Calculated properties

Calculations on Y2S2Se [C2/m, #12] with SOGGA11 yield an energy per atom referenced to the Immm atomic arrangement of 23.79 meV atom⁻¹.
Calculations on NaIn2Br3 [Immm] (Imm2 order) with HSE06 yield an energy per atom referenced to the Immm atomic arrangement of 0.001 meV atom⁻¹.
Calculations on Al3P2As [C2/c, #15] with GFN1-xTB (tight binding) yield an energy per atom referenced to the Immm atomic arrangement of 0.756 meV atom⁻¹.
Calculations on CaPb2Te3 [C2/c, #15] with PBEsol yield an energy per atom referenced to the Immm atomic arrangement of 0.172 meV atom⁻¹.
With HSE06, we obtain for Sr2SnS3 [C2/m, #12] an energy per atom referenced to the Immm atomic arrangement of 11.00 meV atom⁻¹.
Calculations on Lu2SSe2 [Imm2, #44] with HSE06 yield an energy per atom referenced to the Immm atomic arrangement of -9.935 meV atom⁻¹.
Calculations on Ru2CuAl6 [C2/m, #12] (C2/m configuration) with OFR2 (remark: doubtful: it includes the strain energy of another functional's geometry) yield an energy per atom referenced to the Immm atomic arrangement of -1.704 meV atom⁻¹.
Calculations on Ca2CdO3 [C2/m, #12] with Hartree-Fock (remark: doubtful: it includes the strain energy of another functional's geometry) yield an energy per atom referenced to the Immm atomic arrangement of 3.095 meV atom⁻¹.
Calculations on Hf2SnGeO8 [Imm2, #44] with SevenNet-0 (machine-learned potential) yield an energy per atom referenced to the Immm atomic arrangement of 27.41 meV atom⁻¹.
Calculations on Li2RuO3 [C2/m, #12] (C2 chemical order, 50% hetero-pairs) with MACE-MPA-0 (machine-learned potential) (remark: doubtful: it relaxed to a cell whose proportions differ from the given one's by over 8%) yield an energy per atom referenced to the Immm atomic arrangement of -18.30 meV atom⁻¹.